First-principles data

When MeOH adsorbed on fluorinated α-Al2O3(0001), with 5.1 terminal F and 5.1 bridging F per nm² (adsorbed without dissociation, 0.73/nm²) is calculated with r2SCAN+rVV10 (remark: a bond of the surface opens), the distortion energy of the surface on adsorption is 1.07 eV, the E(adsorbate in adsorbed geometry) − E(relaxed free adsorbate) is 0.06 eV, the adsorbate-slab interaction energy, excluding deformation energies is -2.75 eV, the non-local van der Waals contribution to the adsorption energy is -0.19 eV, the ΔZPE of adsorption is 0.09 eV and the highest normal-mode wavenumber of the adsorbate in the harmonic approximation is 3480 cm-1.